DFT results

crystal & space group & method & result \\
\hline
tetragonal In5AlAs6 & P-4m2 & r2SCAN & lowest zone-centre optic mode frequency (negative when imaginary) 41.32 cm⁻¹; mean κ_lat (T = 300 K) 16.14 W/m-K; lattice thermal conductivity perpendicular to the c axis at 300 K 18.10 W/m-K; κl,avg (300 K, no isotope scattering) 16.17 W/m-K \\
tetragonal WIr2Ni & P4/mmm & PET-OMat-S (machine-learned potential) & lowest zone-centre optic mode frequency (negative when imaginary) 47.15 cm⁻¹ \\